At the PET-MAD-S 1.6 (machine-learned potential) level, CsRbGeBr3Cl [I4mm, No. 107] (remark: doubtful: the cell and its end members may not have kept one structure) shows a ΔE_mix vs. I4mm CsRbGeBr4 and I4mm CsRbGeCl4 of 13.89 meV atom⁻¹.